First-principles data

- cubic Co2FeSi (Fm-3m), (100)-oriented surface, outermost layer 2 Co, subsurface FeSi and, on the other side, outermost layer FeSi, subsurface 2 Co: r2SCAN mean surface energy 2.90 J/m², mean tensile surface stress averaged over directions 3.9 N/m
- monoclinic Zr5Mo (C2/m), (20-1)-oriented surface, outermost layer Zr, subsurface Zr and Zr and, on the other side, outermost layer Zr, subsurface Mo: r2SCAN mean surface energy 1.81 J/m², mean tensile surface stress averaged over directions 1.1 N/m
- orthorhombic ZnInF3 (Cmcm), (041)-oriented surface, outermost layer In, subsurface F, F and Zn and, on the other side, outermost layer F, subsurface In, Zn, F and F: r2SCAN+rVV10 mean surface energy 0.33 J/m², mean tensile surface stress averaged over directions -0.1 N/m
- Lu2CdS4 (Fd-3m), (100) surface, ending in half a plane of Cd over 2 S: r2SCAN mean surface energy 0.68 J/m², filled surface states above valence top 0.36 eV, mean tensile surface stress averaged over directions 0.2 N/m
- tetragonal Ti5NbSb2 (P-4m2), (100)-oriented surface, outermost layer Ti, subsurface TiNbSb and, on the other side, outermost layer Ti2Sb, subsurface Ti: r2SCAN mean surface energy 1.71 J/m², mean tensile surface stress averaged over directions 1.6 N/m
- trigonal ordered Mg0.5Cd0.5Te (P3m1), (10-10)-oriented surface, outermost layer MgTe, subsurface CdTe and, on the other side, outermost layer CdTe, subsurface MgTe: r2SCAN+rVV10 mean surface energy 0.38 J/m², mean tensile surface stress averaged over directions 0.2 N/m
- tetragonal MgHf2Pt2 (P4/mbm), (110)-oriented surface, outermost layer 2 Mg, subsurface Hf and, on the other side, outermost layer Hf, subsurface Pt: r2SCAN mean surface energy 1.86 J/m², mean tensile surface stress averaged over directions 0.7 N/m
- CaY4Ag5 (P4/mmm), (001) surface, ending in Ca over Ag and, on the other side, ending in Ag over Y: r2SCAN mean surface energy 0.95 J/m², mean tensile surface stress averaged over directions 0.4 N/m
- orthorhombic ScMg5In2 (Amm2), (011)-oriented surface, outermost layer 2 Mg, subsurface MgIn and, on the other side, outermost layer ScMg, subsurface MgIn: r2SCAN mean surface energy 0.82 J/m², mean tensile surface stress averaged over directions 0.9 N/m
- orthorhombic Ti3GeC (Cmcm), (001)-oriented surface, outermost layer Ti, subsurface C and, on the other side, outermost layer TiGe, subsurface Ti: r2SCAN mean surface energy 2.35 J/m², mean tensile surface stress averaged over directions 2.7 N/m
- tetragonal Cu2MnGaS4 (I-42m), (101)-oriented surface, outermost layer a half layer of S, subsurface Mn and, on the other side, outermost layer a half layer of S, subsurface Cu: r2SCAN mean surface energy 0.73 J/m², mean tensile surface stress averaged over directions 0.2 N/m
- trigonal ZrTiInN (P-3m1), (0001)-oriented surface, outermost layer Zr, subsurface N and, on the other side, outermost layer In, subsurface Ti: r2SCAN mean surface energy 1.92 J/m², mean tensile surface stress averaged over directions 1.4 N/m